DFT results

| compound | space group | case | functional | remark | result |
|---|---|---|---|---|---|
| D022 hafnium trialuminide | I4/mmm | - | RPBE | - | N(E) within ~0.2 eV of E<sub>F</sub> 0.323 states/eV per atom; mean Fermi speed 6.485 10⁵ m/s |
| hexagonal MoNb$_{2}$CN$_{2}$ | P$\bar{6}$m2 | - | WC | - | N(E) within ~0.2 eV of E<sub>F</sub> 0.309 states/eV per atom |
| LuAuGe | P63mc | +3% biaxial strain in the (0001) plane | DFT (r2SCAN) | - | N(E) within ~0.2 eV of E<sub>F</sub> 0.119 states/eV per atom; strain energy per atom 25.50 meV/atom; avg. in-plane stress (+ = tension) 6.486 GPa |
| fcc silver | - | +1.5% shear strain between [110] and [001] | AM05 | doubtful | N(E) within ~0.2 eV of E<sub>F</sub> 0.258 states/eV per atom; strain energy per atom 0.443 meV/atom |